Task: estimate the AM05 result for V3Ta2Al (space group P4/mmm).
Answer: volume 14.9 Å³/atom

Q: What does DFT (r2SCAN) give for orthorhombic Pd4Pt2Cu2Mn (space group Imm2)?
A: The magnetic moment is 0.52 μB/atom.

Q: What does M05 give for monoclinic TaCd2N3 (space group C2/m) (uniaxial strain ∥ [100]: +0.8%)?
A: The computed smallest direct gap is 2.954 eV.

Task: estimate the hybrid DFT (HSE06) result for monoclinic PdPtCoY4 (space group P2/m).
Answer: computed band gap 0.00 eV

Q: What does DFT (LDA) give for W2VS3Se3 (space group Cm) (+3% biaxial strain in the (100) plane)?
A: The density of states within about 0.2 eV of the Fermi level is 0.394 states/eV per atom.

Task: estimate the hybrid DFT (HSE06) result for tetragonal ordered CdSe0.25S0.25Te0.5 (space group I-4).
Answer: computed band gap 1.50 eV

Q: What does DFT (r2SCAN) give for CuHfN2 (space group I41/amd)?
A: The volume is 11.3 Å³/atom.

Task: estimate the DFT (PBEsol) result for TlPbSbBr6 (space group P312).
Answer: computed band gap 1.97 eV